Calculated properties

[DFT (r2SCAN)] Fe5Ga (space group Cmmm): magnetic moment per atom = 2.18 Bohr magnetons per atom